## V2BiScO8 (space group I-4m2)
r2SCANh results
remark: doubtful: it includes the strain energy of another functional's geometry
ΔE_mix vs. I41/amd BiVO4 and I41/amd ScVO4: 35.40 meV atom⁻¹